Simulation summary

With LAK on r²SCAN+rVV10 geometries, we obtain for Nb-substituted 2H-MoTe₂ (P63/mmc, 4.17% of Mo replaced, N_Nb = 5.4×10²⁰ cm⁻³) (periodically doped bulk layered solid, neutral dopants, cell held at the pristine r2SCAN+rVV10 size and shape, no spin-orbit interaction) (remark: the same calculation in HSE06 missed its lab check; the sampled k-points may miss some valleys) an optical effective mass of the holes of 1.26 m_e and a unscreened plasma energy of 0.770 eV.